NiCoRu₂Si₈ (P4mm, no. 99) (external pressure of 12 GPa) was studied in PBE, where its density of states within about 0.4 eV of the Fermi level equals 0.379 states/eV per atom. Within PBE, BAlPSb (Pmm2) (remark: without LO-TO splitting) is found to have a highest zone-center phonon frequency of 571 cm-1. Within SevenNet-l3i5 (machine-learned potential), TiHf₂N₂O (I4/mmm, no. 139) is found to have a formation energy of -1.9 eV/atom. Within PW91, hexagonal LiZnSb (P63mc) is found to have a formation energy of -0.4 eV/atom.